- Co₃AuSn₂(101̄0) (P3̄m1), 11.2 Å thick layer: r²SCAN+rVV10 (remark: doubtful: it includes the strain energy of another functional's geometry) γ_surf 1.34 J m⁻²
- BaH₂TeO₂F₄(100) (Pmn2₁), 12.3 Å thick layer: SevenNet-0 (machine-learned potential) γ_surf 0.21 J m⁻²
- ScIrCoGa (F-43m), (110) surface, 10.7 Å film: DFT (r2SCAN) (remark: doubtful) γ_surf 1.69 J m⁻²
- ScGe(001) (Pnma), 5.4 Å thick layer: hybrid DFT (HSE06) (remark: doubtful: it includes the strain energy of another functional's geometry) γ_surf 1.65 J m⁻²
- Hf₂VZn(110) (P4/mmm), 11.6 Å thick layer: DFT (PBEsol) γ_surf 2.01 J m⁻²
- ordered Sn₀.₅Ge₀.₅O₂(001) (C2/m), 14.8 Å thick layer: DFT (r2SCAN) γ_surf 0.64 J m⁻²
- VAlO3 (P21/m), (100) surface, 4.9 Å film: HISS (remark: not the ground state; doubtful: it includes the strain energy of another functional's geometry) γ_surf 1.68 J m⁻²
- PdAu₈(110) (I4/mmm), 12.2 Å thick layer: PET-MAD-S 1.6 (machine-learned potential) γ_surf 1.08 J m⁻²
- BaMnF4 (Cmc21), (010) surface, 7.5 Å film: hybrid DFT (HSE06) (remark: not the ground state) γ_surf 0.30 J m⁻²
- CsCuSe (Cmcm), (100) surface, 10.9 Å film: DFT (LDA) (remark: doubtful: it includes the strain energy of another functional's geometry) γ_surf 0.30 J m⁻²
- RaAg₂SiSe₄(001) (I222), 12.5 Å thick layer: DFT (r2SCAN) γ_surf 0.31 J m⁻²
- Ca₇Pd₂Au₂(010) (Imm2), 22.9 Å thick layer: DFT (PBEsol) γ_surf 0.78 J m⁻²